Relaxed structures from a DFT study of these cases, among others:
- the reaction HF(g) → HF(surface, split or whole) on fluorinated MgO(111), with 13.1 bridging F per nm², after adsorbing 1.1 HF per nm²
- the removal of one surface atom as MgF2(g) on fluorinated MgO(111), with 13.1 bridging F per nm², after adsorbing 1.1 HF per nm²
- the reaction HF(g) → HF(surface, split or whole) on fluorinated MgO(111), with 13.1 bridging F per nm², after adsorbing 2.2 HF per nm²
- the removal of one surface atom as MgF2(g) on fluorinated MgO(111), with 13.1 bridging F per nm², after adsorbing 2.2 HF per nm²
- the removal of one surface atom as H2O(g) on fluorinated MgO(111), with 13.1 bridging F per nm², after adsorbing 2.2 HF per nm²
- the reaction HF(g) → HF(surface, split or whole) on fluorinated MgO(111), with 13.1 bridging F per nm², after adsorbing 4.4 HF per nm²
- the removal of one surface atom as MgF2(g) on fluorinated MgO(111), with 13.1 bridging F per nm², after adsorbing 4.4 HF per nm²
- the removal of one surface atom as H2O(g) on fluorinated MgO(111), with 13.1 bridging F per nm², after adsorbing 4.4 HF per nm²

They can include metastable forms and reference structures, such as a clean host or a free molecule. Learned potentials proposed many of the starting structures, and made any amorphous part.

The starting surface (F24Mg36O24), relaxed in r2SCAN+rVV10 with the first 24 atoms held:
84
Lattice="10.2758 0 0 -5.1379 8.8991 0 0 0 26" pbc="T T F"
F 3.424 0.003 2
F 8.561 0.003 2
F 0.855 1.486 2
F 5.992 1.486 2
F -1.715 2.969 2
F 3.424 2.969 2
F 0.854 4.452 2
F 5.992 4.452 2
F -1.714 5.936 2
F 3.424 5.936 2
F -4.283 7.419 2
F 0.855 7.419 2
Mg -0.002 0.003 2.961
Mg 5.136 0.003 2.961
Mg 2.567 1.486 2.961
Mg 7.705 1.486 2.961
Mg -0.002 2.969 2.961
Mg 5.136 2.969 2.961
Mg -2.571 4.452 2.961
Mg 2.567 4.452 2.961
Mg -0.002 5.936 2.961
Mg 5.136 5.935 2.961
Mg -2.571 7.419 2.961
Mg 2.567 7.419 2.961
O 1.711 0.003 4.177
O 6.849 0.003 4.177
O -0.858 1.486 4.177
O 4.28 1.486 4.177
O 1.711 2.969 4.177
O 6.848 2.969 4.177
O -0.858 4.452 4.177
O 4.28 4.453 4.177
O -3.427 5.936 4.177
O 1.711 5.936 4.177
O -0.858 7.419 4.177
O 4.28 7.419 4.177
Mg 3.423 0.003 5.389
Mg 8.562 0.003 5.389
Mg 0.855 1.487 5.389
Mg 5.992 1.486 5.389
Mg -1.714 2.97 5.389
Mg 3.423 2.969 5.389
Mg 0.854 4.453 5.389
Mg 5.993 4.452 5.389
Mg -1.714 5.936 5.389
Mg 3.423 5.936 5.389
Mg -4.284 7.419 5.389
Mg 0.854 7.419 5.389
O -0.002 0.003 6.601
O 5.136 0.003 6.601
O 2.567 1.486 6.601
O 7.705 1.486 6.601
O -0.002 2.969 6.601
O 5.136 2.969 6.601
O -2.571 4.452 6.601
O 2.567 4.452 6.601
O -0.002 5.936 6.601
O 5.136 5.936 6.601
O -2.571 7.419 6.601
O 2.567 7.419 6.601
Mg 1.711 0.003 7.817
Mg 6.849 0.003 7.817
Mg -0.858 1.486 7.817
Mg 4.28 1.486 7.817
Mg 1.711 2.969 7.817
Mg 6.849 2.969 7.817
Mg -0.858 4.452 7.817
Mg 4.28 4.453 7.817
Mg -3.427 5.936 7.817
Mg 1.711 5.936 7.817
Mg -0.858 7.419 7.817
Mg 4.28 7.419 7.817
F 3.423 0.003 8.778
F 8.562 0.003 8.777
F 0.855 1.486 8.777
F 5.992 1.486 8.778
F -1.714 2.97 8.778
F 3.423 2.969 8.778
F 0.855 4.452 8.778
F 5.992 4.453 8.778
F -1.714 5.936 8.778
F 3.424 5.935 8.778
F -4.283 7.419 8.778
F 0.855 7.419 8.778

The surface at one coverage (F25HMg36O24), relaxed in r2SCAN+rVV10 with the first 24 atoms held:
86
Lattice="10.2758 0 0 -5.1379 8.8991 0 0 0 26" pbc="T T F"
F 3.424 0.003 2
F 8.561 0.003 2
F 0.855 1.486 2
F 5.992 1.486 2
F -1.715 2.969 2
F 3.424 2.969 2
F 0.854 4.452 2
F 5.992 4.452 2
F -1.714 5.936 2
F 3.424 5.936 2
F -4.283 7.419 2
F 0.855 7.419 2
Mg -0.002 0.003 2.961
Mg 5.136 0.003 2.961
Mg 2.567 1.486 2.961
Mg 7.705 1.486 2.961
Mg -0.002 2.969 2.961
Mg 5.136 2.969 2.961
Mg -2.571 4.452 2.961
Mg 2.567 4.452 2.961
Mg -0.002 5.936 2.961
Mg 5.136 5.935 2.961
Mg -2.571 7.419 2.961
Mg 2.567 7.419 2.961
O 1.711 0.003 4.177
O 6.849 0.002 4.178
O -0.858 1.486 4.177
O 4.28 1.486 4.177
O 1.711 2.97 4.178
O 6.849 2.969 4.177
O -0.858 4.452 4.177
O 4.28 4.452 4.177
O -3.428 5.935 4.178
O 1.711 5.936 4.177
O -0.858 7.419 4.177
O 4.28 7.419 4.177
Mg 3.424 0.002 5.391
Mg 8.561 0.005 5.388
Mg 0.855 1.486 5.391
Mg 5.993 1.486 5.391
Mg -1.714 2.969 5.391
Mg 3.424 2.967 5.388
Mg 0.853 4.451 5.389
Mg 5.995 4.451 5.388
Mg -1.714 5.935 5.391
Mg 3.424 5.935 5.384
Mg -4.281 7.419 5.388
Mg 0.853 7.42 5.388
O -0.001 0.003 6.598
O 5.138 0.001 6.601
O 2.568 1.487 6.601
O 7.706 1.484 6.601
O 0 2.97 6.601
O 5.137 2.968 6.598
O 2.571 4.457 6.603
O 7.704 4.452 6.601
O -0.002 5.935 6.598
O 5.131 5.935 6.603
O -2.572 7.418 6.601
O 2.571 7.414 6.603
Mg 1.712 0.002 7.823
Mg 6.849 0.003 7.822
Mg -0.858 1.485 7.823
Mg 4.28 1.486 7.823
Mg 1.711 2.967 7.823
Mg 6.85 2.969 7.823
Mg 4.285 4.444 7.803
Mg -0.857 4.451 7.824
Mg -3.425 5.935 7.822
Mg 1.702 5.935 7.802
Mg -0.857 7.419 7.823
Mg 4.285 7.426 7.803
F 3.424 0.002 8.776
F 0.855 1.484 8.775
F 5.993 1.486 8.775
F -1.714 2.968 8.776
F 3.427 2.977 8.772
F 0.861 4.458 8.772
F 5.986 4.455 8.773
F -1.713 5.935 8.775
F 3.424 5.935 8.802
F 0.862 7.413 8.773
F 5.986 7.416 8.774
F 3.426 8.894 8.774
H 3.317 5.783 10.581
F 3.204 5.619 11.486

The surface at one coverage (F26H2Mg36O24), relaxed in r2SCAN+rVV10 with the first 24 atoms held:
88
Lattice="10.2758 0 0 -5.1379 8.8991 0 0 0 26" pbc="T T F"
F 3.424 0.003 2
F 8.561 0.003 2
F 0.855 1.486 2
F 5.992 1.486 2
F -1.715 2.969 2
F 3.424 2.969 2
F 0.854 4.452 2
F 5.992 4.452 2
F -1.714 5.936 2
F 3.424 5.936 2
F -4.283 7.419 2
F 0.855 7.419 2
Mg -0.002 0.003 2.961
Mg 5.136 0.003 2.961
Mg 2.567 1.486 2.961
Mg 7.705 1.486 2.961
Mg -0.002 2.969 2.961
Mg 5.136 2.969 2.961
Mg -2.571 4.452 2.961
Mg 2.567 4.452 2.961
Mg -0.002 5.936 2.961
Mg 5.136 5.935 2.961
Mg -2.571 7.419 2.961
Mg 2.567 7.419 2.961
O 1.712 0.002 4.175
O 6.849 0.004 4.18
O -0.858 1.486 4.177
O 4.28 1.486 4.177
O 1.71 2.969 4.177
O 6.849 2.969 4.177
O -0.858 4.452 4.176
O 4.279 4.453 4.175
O -3.426 5.935 4.177
O 1.711 5.937 4.178
O -0.857 7.42 4.178
O 4.279 7.419 4.177
Mg 3.425 0.003 5.392
Mg 8.556 -0.001 5.393
Mg 0.858 1.484 5.383
Mg 5.992 1.48 5.394
Mg -1.715 2.969 5.38
Mg 3.424 2.969 5.389
Mg 0.856 4.455 5.386
Mg 5.989 4.455 5.383
Mg -1.713 5.938 5.386
Mg 3.423 5.937 5.392
Mg -4.284 7.419 5.389
Mg 0.857 7.422 5.4
O 0.003 0.002 6.592
O 5.137 0.006 6.61
O 2.565 1.487 6.6
O 7.709 1.493 6.607
O -0.009 2.97 6.603
O 5.133 2.973 6.592
O -2.567 4.446 6.603
O 2.565 4.451 6.6
O -0.004 5.931 6.594
O 5.138 5.934 6.6
O -2.571 7.416 6.6
O 2.569 7.421 6.61
Mg 1.71 0.004 7.82
Mg -0.847 1.478 7.781
Mg 4.279 1.486 7.824
Mg 1.714 2.969 7.817
Mg 6.837 2.975 7.781
Mg -0.852 4.462 7.8
Mg 4.281 4.452 7.82
Mg -3.429 5.938 7.817
Mg 1.713 5.931 7.823
Mg -0.863 7.418 7.823
Mg 4.28 7.418 7.824
Mg 1.708 8.897 7.88
F 3.418 0.004 8.776
F 8.594 0.025 8.768
F 0.844 1.492 8.772
F 5.995 1.525 8.768
F 3.423 2.971 8.775
F 8.558 2.963 8.821
F 0.845 4.442 8.775
F 6.002 4.447 8.772
F -1.718 5.922 8.775
F 3.427 5.931 8.775
F -4.282 7.419 8.775
F 0.838 7.39 8.763
H 8.332 2.562 10.446
F 1.674 8.837 10.957
H 7.271 0.727 11.164
F 8.125 2.193 11.283

The surface at one coverage (F28H4Mg36O24), relaxed in r2SCAN+rVV10 with the first 24 atoms held:
92
Lattice="10.2758 0 0 -5.1379 8.8991 0 0 0 26" pbc="T T F"
F 3.424 0.003 2
F 8.561 0.003 2
F 0.855 1.486 2
F 5.992 1.486 2
F -1.715 2.969 2
F 3.424 2.969 2
F 0.854 4.452 2
F 5.992 4.452 2
F -1.714 5.936 2
F 3.424 5.936 2
F -4.283 7.419 2
F 0.855 7.419 2
Mg -0.002 0.003 2.961
Mg 5.136 0.003 2.961
Mg 2.567 1.486 2.961
Mg 7.705 1.486 2.961
Mg -0.002 2.969 2.961
Mg 5.136 2.969 2.961
Mg -2.571 4.452 2.961
Mg 2.567 4.452 2.961
Mg -0.002 5.936 2.961
Mg 5.136 5.935 2.961
Mg -2.571 7.419 2.961
Mg 2.567 7.419 2.961
O 4.287 4.443 4.145
O 1.698 0.002 4.198
O -0.842 1.498 4.187
O 4.273 1.477 4.183
O 1.701 2.972 4.183
O 6.844 2.969 4.158
O -0.852 4.437 4.184
O -3.418 5.931 4.169
O 1.72 5.953 4.176
O -0.871 7.427 4.175
O 4.279 7.434 4.186
O 1.711 8.89 4.182
Mg 8.56 0.054 5.367
Mg 0.906 1.503 5.351
Mg 5.986 1.474 5.393
Mg 3.447 2.968 5.383
Mg 8.509 2.972 5.363
Mg 5.993 4.429 5.385
Mg 0.905 4.56 5.415
Mg -1.737 5.932 5.39
Mg 3.46 5.909 5.394
Mg 0.814 7.388 5.419
Mg 5.966 7.364 5.417
Mg -1.721 8.894 5.412
O 7.678 1.493 6.536
O 2.612 4.401 6.526
O -0.101 5.94 6.547
O 5.173 5.868 6.527
O 0.053 0.052 6.561
O 2.557 1.495 6.631
O 5.152 2.949 6.601
O 0.006 2.979 6.64
O -2.547 4.436 6.624
O -2.611 7.444 6.637
O 2.566 7.486 6.555
O 0.013 8.895 6.631
H -0.469 2.293 7.143
H 2.781 6.904 7.302
H 4.587 8.894 7.32
Mg 6.937 0.063 7.818
Mg 4.317 1.517 7.834
Mg 6.91 2.964 7.794
Mg 1.8 3.073 7.811
Mg -0.834 4.562 7.837
Mg 4.258 4.558 7.759
Mg 6.777 5.978 7.802
Mg -0.794 7.41 7.808
Mg 1.724 0.026 7.867
F 3.455 0.017 8.794
F 6.052 1.506 8.809
F 0.896 1.586 8.831
F 3.469 3.04 8.803
F 5.986 4.469 8.776
F -1.737 5.986 8.809
F 8.628 0.109 8.868
F -1.629 2.98 8.852
F 0.888 4.485 8.85
F 3.417 6.003 8.873
F 0.911 7.454 8.887
F 5.942 7.455 8.911
Mg -0.635 1.723 10.043
Mg 1.649 5.983 9.966
Mg 4.275 7.561 9.995
F 10.01 0.149 10.989
F 2.826 6.991 11.047
F -0.262 3.106 11.248
H 0.156 4.194 11.305
F 0.581 5.216 11.339

The surface at one coverage (F28H4Mg36O24), relaxed in r2SCAN+rVV10 with the first 24 atoms held:
92
Lattice="10.2758 0 0 -5.1379 8.8991 0 0 0 26" pbc="T T F"
F 3.424 0.003 2
F 8.561 0.003 2
F 0.855 1.486 2
F 5.992 1.486 2
F -1.715 2.969 2
F 3.424 2.969 2
F 0.854 4.452 2
F 5.992 4.452 2
F -1.714 5.936 2
F 3.424 5.936 2
F -4.283 7.419 2
F 0.855 7.419 2
Mg -0.002 0.003 2.961
Mg 5.136 0.003 2.961
Mg 2.567 1.486 2.961
Mg 7.705 1.486 2.961
Mg -0.002 2.969 2.961
Mg 5.136 2.969 2.961
Mg -2.571 4.452 2.961
Mg 2.567 4.452 2.961
Mg -0.002 5.936 2.961
Mg 5.136 5.935 2.961
Mg -2.571 7.419 2.961
Mg 2.567 7.419 2.961
O 6.845 0.001 4.161
O -0.836 1.51 4.185
O 4.269 1.467 4.184
O 1.711 2.965 4.161
O 6.845 2.958 4.151
O -0.833 4.448 4.198
O 4.272 4.444 4.151
O -3.424 5.94 4.156
O 1.72 5.967 4.186
O -0.863 7.404 4.2
O 4.263 7.438 4.198
O -3.438 8.891 4.2
Mg 8.569 0.089 5.334
Mg 0.925 4.501 5.334
Mg 0.903 1.484 5.353
Mg 5.981 1.496 5.396
Mg 3.437 2.963 5.397
Mg 8.528 2.98 5.448
Mg 5.972 4.418 5.379
Mg -1.762 5.87 5.424
Mg 3.45 5.912 5.448
Mg 5.959 7.345 5.425
Mg 0.829 7.46 5.353
Mg -1.724 8.886 5.418
O 0.045 0.042 6.54
O 7.668 1.46 6.534
F 0.121 3.013 6.455
O 2.563 4.407 6.534
O 7.636 4.432 6.533
O 5.153 5.866 6.533
O 0.009 5.996 6.541
F 2.544 7.547 6.455
O 2.536 1.483 6.628
O 5.12 2.942 6.602
O 0.012 8.874 6.628
O -2.575 7.411 6.652
H 9.724 0.147 7.298
H 0.397 5.53 7.298
Mg 6.945 0.047 7.809
Mg 4.307 1.533 7.836
Mg 6.97 2.982 7.779
Mg 1.701 3.074 7.81
Mg 4.231 4.563 7.779
Mg 6.824 5.893 7.761
Mg 1.703 0.011 7.863
Mg -0.847 7.416 7.863
F 3.438 0.027 8.808
F 6.056 1.499 8.791
F 0.835 1.569 8.792
F 3.403 3.031 8.791
F 5.99 4.447 8.79
F 0.936 7.444 8.792
F 8.62 0.042 8.888
F 0.859 4.522 8.888
F -1.739 5.934 8.888
F 6.004 7.396 8.887
F -1.712 2.995 8.954
F 3.445 5.95 8.955
Mg -0.729 1.549 9.985
Mg -0.872 4.53 9.977
Mg 1.702 6.08 9.985
Mg 4.355 7.445 9.977
F 10.121 0.041 10.957
F 0.108 5.821 10.958
O -0.669 3.04 11.194
O 2.962 6.877 11.194
H -0.227 3.079 12.04
H 2.775 7.28 12.039

The surface at one coverage (F30H6Mg36O24), relaxed in r2SCAN+rVV10 with the first 24 atoms held:
96
Lattice="10.2758 0 0 -5.1379 8.8991 0 0 0 26" pbc="T T F"
F 3.424 0.003 2
F 8.561 0.003 2
F 0.855 1.486 2
F 5.992 1.486 2
F -1.715 2.969 2
F 3.424 2.969 2
F 0.854 4.452 2
F 5.992 4.452 2
F -1.714 5.936 2
F 3.424 5.936 2
F -4.283 7.419 2
F 0.855 7.419 2
Mg -0.002 0.003 2.961
Mg 5.136 0.003 2.961
Mg 2.567 1.486 2.961
Mg 7.705 1.486 2.961
Mg -0.002 2.969 2.961
Mg 5.136 2.969 2.961
Mg -2.571 4.452 2.961
Mg 2.567 4.452 2.961
Mg -0.002 5.936 2.961
Mg 5.136 5.935 2.961
Mg -2.571 7.419 2.961
Mg 2.567 7.419 2.961
O -0.837 1.509 4.183
O 4.284 1.474 4.17
O 1.709 2.988 4.201
O 6.841 2.966 4.163
O -0.856 4.44 4.16
O 4.263 4.443 4.185
O 6.853 5.924 4.17
O 1.732 5.959 4.183
O -0.866 7.415 4.163
O 4.278 7.437 4.201
O -3.444 8.892 4.185
O 1.713 8.89 4.16
Mg 8.576 0.089 5.338
Mg 0.869 4.539 5.338
Mg 0.933 1.517 5.424
Mg 5.975 1.461 5.387
Mg 3.419 2.919 5.434
Mg 8.511 2.939 5.375
Mg 5.989 4.417 5.391
Mg -1.732 5.91 5.387
Mg 3.502 5.967 5.424
Mg 0.804 7.388 5.375
Mg 5.988 7.368 5.434
Mg -1.718 8.867 5.391
F -0.005 3.075 6.447
F 2.564 7.525 6.447
O 0.056 0.061 6.548
O 2.623 1.4 6.55
O 7.648 1.456 6.521
O 2.625 4.511 6.548
O 5.192 5.849 6.55
O -0.059 5.905 6.521
O 5.132 2.952 6.628
O -2.517 4.403 6.616
O -2.575 7.401 6.628
O 0.052 8.853 6.616
H 9.742 0.135 7.319
H 2.035 4.584 7.319
Mg 1.743 0.08 7.848
Mg 4.259 1.501 7.787
Mg 6.944 2.924 7.779
Mg -0.749 4.448 7.797
Mg 4.312 4.53 7.848
Mg 6.828 5.95 7.787
Mg -0.763 7.373 7.779
Mg 1.82 8.898 7.797
F 8.705 0.041 8.742
F 0.998 4.491 8.742
F 6.046 1.466 8.811
F -1.615 2.972 8.838
F 6.057 4.432 8.796
F -1.661 5.916 8.81
F 0.954 7.421 8.838
F -1.65 8.881 8.796
F 3.479 2.972 8.881
F -4.228 7.421 8.881
F 0.967 1.517 8.973
F 3.537 5.966 8.973
Mg 1.787 3.064 9.89
Mg 4.356 7.514 9.89
Mg -0.823 1.586 10.078
Mg 1.746 6.036 10.078
H 6.862 1.439 10.6
H -0.845 5.889 10.6
F 10.152 0.026 10.934
F 0.175 2.963 10.946
F 2.445 4.475 10.934
F 2.744 7.412 10.946
O 7.684 1.263 11.077
O -0.023 5.712 11.077
H 7.66 0.31 11.295
H -0.047 4.76 11.295

The surface at one coverage (F30H6Mg36O24), relaxed in r2SCAN+rVV10 with the first 24 atoms held:
96
Lattice="10.2758 0 0 -5.1379 8.8991 0 0 0 26" pbc="T T F"
F 3.424 0.003 2
F 8.561 0.003 2
F 0.855 1.486 2
F 5.992 1.486 2
F -1.715 2.969 2
F 3.424 2.969 2
F 0.854 4.452 2
F 5.992 4.452 2
F -1.714 5.936 2
F 3.424 5.936 2
F -4.283 7.419 2
F 0.855 7.419 2
Mg -0.002 0.003 2.961
Mg 5.136 0.003 2.961
Mg 2.567 1.486 2.961
Mg 7.705 1.486 2.961
Mg -0.002 2.969 2.961
Mg 5.136 2.969 2.961
Mg -2.571 4.452 2.961
Mg 2.567 4.452 2.961
Mg -0.002 5.936 2.961
Mg 5.136 5.935 2.961
Mg -2.571 7.419 2.961
Mg 2.567 7.419 2.961
O 6.845 0.002 4.163
O -0.839 1.51 4.184
O 4.269 1.467 4.188
O 1.712 2.965 4.163
O 6.843 2.958 4.152
O -0.835 4.448 4.196
O 4.273 4.442 4.152
O -3.425 5.939 4.158
O 1.722 5.965 4.184
O -0.862 7.406 4.197
O 4.264 7.437 4.196
O -3.436 8.893 4.197
Mg 8.573 0.089 5.337
Mg 0.924 4.505 5.337
Mg 0.902 1.482 5.35
Mg 5.981 1.494 5.397
Mg 3.435 2.963 5.397
Mg 8.527 2.98 5.443
Mg 5.973 4.419 5.378
Mg -1.759 5.873 5.427
Mg 3.45 5.911 5.442
Mg 5.96 7.349 5.427
Mg 0.827 7.458 5.351
Mg -1.727 8.881 5.42
F 0.112 3.01 6.443
F 2.545 7.538 6.443
O 0.047 0.044 6.53
O 7.662 1.465 6.541
O 2.571 4.404 6.541
O 7.637 4.427 6.535
O 5.148 5.864 6.535
O 0.009 5.999 6.53
O 2.535 1.488 6.635
O 5.118 2.938 6.615
O -2.573 7.415 6.645
O 0.016 8.875 6.635
H 9.733 0.143 7.297
H 0.389 5.537 7.298
Mg 6.958 0.022 7.805
Mg 4.299 1.519 7.819
Mg 6.968 2.982 7.778
Mg 1.672 3.074 7.805
Mg 4.231 4.563 7.778
Mg 6.823 5.892 7.754
Mg 1.691 0.022 7.875
Mg -0.832 7.411 7.875
F 3.44 0.031 8.812
F 8.699 0.008 8.758
F 6.048 1.484 8.822
F 0.795 1.585 8.792
F 3.394 3.017 8.821
F 5.982 4.435 8.789
F 0.789 4.574 8.757
F 0.97 7.417 8.792
F -1.763 5.939 8.861
F -4.257 7.378 8.861
F 8.472 3.027 9.083
F 3.517 5.888 9.082
Mg -0.841 4.556 9.899
Mg 4.36 7.486 9.899
Mg -0.789 1.55 10.1
Mg 1.732 6.028 10.101
H 6.901 1.371 10.617
H 2.869 3.699 10.618
F 10.232 0 10.899
F 0.017 5.897 10.899
F -0.162 3.125 10.996
F 2.782 7.358 10.997
O 7.71 1.177 11.109
O 2.297 4.303 11.109
H 7.663 0.226 11.329
H 1.497 3.787 11.33

The surface at one coverage (F32H8Mg36O24), relaxed in r2SCAN+rVV10 with the first 24 atoms held:
100
Lattice="10.2758 0 0 -5.1379 8.8991 0 0 0 26" pbc="T T F"
F 3.424 0.003 2
F 8.561 0.003 2
F 0.855 1.486 2
F 5.992 1.486 2
F -1.715 2.969 2
F 3.424 2.969 2
F 0.854 4.452 2
F 5.992 4.452 2
F -1.714 5.936 2
F 3.424 5.936 2
F -4.283 7.419 2
F 0.855 7.419 2
Mg -0.002 0.003 2.961
Mg 5.136 0.003 2.961
Mg 2.567 1.486 2.961
Mg 7.705 1.486 2.961
Mg -0.002 2.969 2.961
Mg 5.136 2.969 2.961
Mg -2.571 4.452 2.961
Mg 2.567 4.452 2.961
Mg -0.002 5.936 2.961
Mg 5.136 5.935 2.961
Mg -2.571 7.419 2.961
Mg 2.567 7.419 2.961
O 6.85 0.004 4.146
O 1.715 2.971 4.149
O -0.857 4.455 4.144
O -3.427 5.941 4.149
O 4.283 7.421 4.15
O 1.71 0.002 4.213
O 4.28 1.49 4.15
O 9.416 1.482 4.205
O 6.846 2.966 4.205
O 4.279 4.451 4.214
O 1.709 5.932 4.205
O -0.86 7.416 4.205
Mg 5.98 1.46 5.325
Mg 3.412 2.945 5.327
Mg 0.84 4.428 5.319
Mg -1.728 5.911 5.319
Mg 5.978 7.397 5.326
Mg 3.407 8.878 5.325
Mg 3.438 0.029 5.472
Mg 0.869 1.512 5.471
Mg -1.703 2.99 5.453
Mg 6.007 4.478 5.471
Mg 3.439 5.962 5.471
Mg 0.867 7.44 5.454
F 7.67 1.425 6.42
F 5.107 2.904 6.43
F 2.526 4.393 6.428
F -0.038 5.873 6.42
F -2.601 7.353 6.428
F 5.094 8.844 6.43
O 5.182 0.089 6.549
O 0.053 3.055 6.542
O -2.524 4.543 6.542
O 2.619 7.501 6.548
O 2.621 1.577 6.567
O 5.189 6.028 6.567
Mg 4.217 1.395 7.844
Mg 1.669 2.88 7.834
Mg -0.947 4.299 7.808
Mg 6.792 5.855 7.834
Mg 4.232 7.318 7.844
Mg 1.612 8.73 7.826
F 3.461 3.037 8.742
F -4.243 7.485 8.741
F 5.988 1.414 8.771
F 0.798 4.418 8.763
F -1.716 5.87 8.763
F 3.363 8.862 8.771
F 8.537 2.927 8.963
F 0.828 7.374 9.011
F 3.497 0 9.071
F 0.824 1.572 9.07
F 6.082 4.47 9.07
F 3.384 5.998 9.071
Mg 9.312 1.314 9.915
Mg 6.753 2.792 9.915
Mg 1.598 5.734 9.945
Mg -0.976 7.22 9.945
Mg 1.719 0.045 10.078
Mg 4.312 4.481 10.079
F -0.003 0.033 10.952
F 5.163 2.984 10.952
O 2.575 4.41 11.049
O -2.611 7.405 11.049
O 7.939 1.89 11.142
H 2.37 2.56 11.106
H 6.164 6.301 11.106
O 2.624 1.612 11.203
H 3.591 1.692 11.201
O 5.216 6.049 11.203
O 0.214 6.309 11.179
H 4.803 6.926 11.199
H -0.083 5.795 11.926
H 7.701 1.477 11.968
H 2.602 4.564 11.995
H -2.491 7.504 11.995
